| formula | space group | system | theory | remark | result |
|---|---|---|---|---|---|
| 4H-carborundum | - | defect pair of a Si vacancy and C-site B, hexagonal Si site plus cubic (k) C site, M(q = -1) = 2 μ_B, M(q = -2) = 1 μ_B | HSE | the same atoms are lower as another defect; the carrier changes its orbital on the way; such barriers missed their lab check, and real ones can be far lower | Marcus-theory energy barrier to electron capture, initial charge -1 0.15 eV |
| monoclinic hafnium(IV) oxide | P2₁/c | defect pair of an O vacancy and Hf-site Al, O site with Hf coordination number 4 and average bond distance 2.20 Å, supercell moment 0 μB for charge -1, 1 μB for charge -2 | HSE | the pair isn't bound at some charges; from an extrapolated curve; such barriers missed their lab check, and real ones can be far lower | Marcus-theory energy barrier to electron capture, initial charge -1 0.14 eV |
| α-quartz silicon(IV) oxide | - | defect pair of an O vacancy and Si-site C, spin magnetic moments of 1 and 0 μB in charge states +1 and 0, respectively, metastable in charge state +1 | DD-r2SCAN | one charge is never the lowest (negative U); other motions may carry the capture; one vibration describes it poorly; such barriers missed their lab check, and real ones can be far lower | Marcus-theory energy barrier to electron capture, initial charge +1 0.26 eV |
| beta-trisilicon tetranitride | - | defect pair of a N vacancy and N-site O, on N bonded to 3 Si at 1.73 Å on average and N bonded to 3 Si at 1.74 Å on average, magnetization 1 μB per cell at charge -1 and 0 μB per cell at charge -2 | HSE | such barriers missed their lab check, and real ones can be far lower | Marcus-theory energy barrier to electron capture, initial charge -1 0.10 eV |